PET-OMat-S (machine-learned potential) run on Sr5Sn2 in C2/c finished: volume = 42.9 Å³ per atom
DFT (PBEsol) run on ordered Ta0.25Nb0.75Pt3 in Fmm2 finished: volume = 15.4 Å³ per atom
rev-vdW-DF2 run on SnZn3S4 in P-43m finished: volume = 23.0 Å³ per atom
MACE-MPA-0 (machine-learned potential) run on Sc6Zn4CdSi in Cmmm finished: volume = 19.0 Å³ per atom
MACE-MPA-0 (machine-learned potential) run on NiCuAg5Zn in Pmmm finished: volume = 15.9 Å³ per atom
DFT (PBEsol) run on CaPt2Ga2 in P4/nmm finished: volume = 18.3 Å³ per atom
DFT-LDA run on Ti3Ir2NiSi3 in P-62m finished: volume = 13.4 Å³ per atom
r2SCAN meta-GGA run on Cu2CdSnBi2 in P-4m2 finished: volume = 23.4 Å³ per atom
HSE06 hybrid DFT run on Zr3Pd4SbPAs2 in Fmm2 finished: volume = 20.4 Å³ per atom
r2SCAN meta-GGA run on ordered MgSe0.125Te0.875 in Pmm2 finished: volume = 32.8 Å³ per atom
DFT-LDA run on BeAg2SiTe4 in I-4 finished: volume = 26.2 Å³ per atom
r2SCAN meta-GGA run on Fe3Al5 in P4/mmm finished: volume = 12.2 Å³ per atom